Calculated properties

* HgAuSBr (Pnma): r2SCAN+rVV10 mass density 7.39 g/cm³, signed distance to the hull of all other phases (positive above) 70 meV per atom, crystal binding energy relative to isolated atoms 2.51 eV per atom
* VCr₂O₄ (I4₁md, tetragonal): r2SCAN+U mass density 4.82 g/cm³, signed distance to the hull of all other phases (positive above) 91 meV per atom
* defect chalcopyrite Ga₂ZnS₄: r2SCAN mass density 3.77 g/cm³, signed distance to the hull of all other phases (positive above) -30 meV per atom, crystal binding energy relative to isolated atoms 3.60 eV per atom [experimental value: density = 3.8 g/cm³ (defect chalcopyrite, structure uncertain)]
* FeN (P6₃mc, hexagonal): r2SCAN mass density 5.24 g/cm³, signed distance to the hull of all other phases (positive above) 27 meV per atom, crystal binding energy relative to isolated atoms 4.85 eV per atom
* AlRe₄Hf₉ (P6₃/mmc, hexagonal): r2SCAN mass density 14.26 g/cm³, crystal binding energy relative to isolated atoms 6.81 eV per atom, DOS at EF 0.551 per eV per atom
* beta-SrCN₂: r2SCAN mass density 3.08 g/cm³, signed distance to the hull of all other phases (positive above) -415 meV per atom, crystal binding energy relative to isolated atoms 5.73 eV per atom
* ThKCl₃F₂ (Pnma, orthorhombic): r2SCAN+rVV10 mass density 4.59 g/cm³, crystal binding energy relative to isolated atoms 5.00 eV per atom
* Be₂Y₂O₅ (P1̄, triclinic): r2SCAN mass density 4.07 g/cm³, signed distance to the hull of all other phases (positive above) 105 meV per atom, crystal binding energy relative to isolated atoms 6.71 eV per atom
* MnGeI (P3̄m1, trigonal): r2SCAN+rVV10 mass density 5.59 g/cm³, signed distance to the hull of all other phases (positive above) 224 meV per atom, crystal binding energy relative to isolated atoms 3.23 eV per atom, DOS at EF 0.09 per eV per atom
* Mg(OH)F (P21/m): vdW-DF3-opt2 mass density 2.51 g/cm³, signed distance to the hull of all other phases (positive above) 11 meV per atom [experimental value: Mg(OH)F (phase not stated): density = 2.743 g/cm³ (X-ray density, X-ray cell volume)]
* SnTl₂Te₅ (I4/mcm, tetragonal): r2SCAN+rVV10 mass density 7.24 g/cm³, signed distance to the hull of all other phases (positive above) -1 meV per atom, crystal binding energy relative to isolated atoms 2.82 eV per atom, DOS at EF 0.02 per eV per atom [experimental value: density = 7.4 g/cm³ (tetragonal, X-ray density)]
* NiMnF5 (Immm): r2SCAN+U mass density 3.85 g/cm³